Calculated properties

Formula	Space group	Case	Functional	Remark	A$_{iso}$(²⁹Si) [MHz]	Anisotropic HF interaction constant b for ²⁹Si (defined by A∥ = a + 2b) [MHz]
diamond cubic Si	Fd-3m	Au on Si's site next to interstitial vanadium (V, which isn't a vacancy), charge -1, spin 3/2, about C3v symmetry, nucleus: Si with 3 Si at 2.34 to 2.35 Å, 1 Au at 2.46 Å and 1 V at 2.72 Å, 2.72 Å from the atom with the most spin, mean of 3 alike	PBEsol on HSE06 geometries	sensitive to the k-mesh; the isotropic part lacks core polarization	10.7	1.60
4H-silicon carbide	-	complex formed by a Mg atom occupying a Si lattice site and an O atom occupying a C lattice site, 4H polytype, charge -1, spin 1/2, on the hexagonal site of C and the quasi-cubic site of Si, about Cs symmetry, nucleus: Si with 4 C at 1.89 to 1.90 Å, 2.7 Å from the atom with the most spin	HSE06	the isotropic part lacks core polarization	-37.6	-1.62
beta-silicon nitride	P6$_{3}$/m, No. 176	complex formed by a Hf atom occupying a Si lattice site and a N vacancy defect, charge -2, spin 1/2, on the N site with 3 Si at a mean 1.74 Å, about Cs symmetry, nucleus: Si with 3 N at 1.80 to 1.82 Å, 2.62 Å from the atom with the most spin, mean of 2 alike	PBEsol on HSE06 geometries	the isotropic part lacks core polarization	42.5	-4.53
HfSiO4	I41/amd	Si on Hf's site next to a vacancy of Hf, charge 0, spin 1, about C1 symmetry, nucleus: Si with 4 O at 1.59 to 1.67 Å, part of the defect, 3.97 Å from the atom with the most spin	PBEsol on HSE06 geometries	the isotropic part lacks core polarization	0.19	-0.16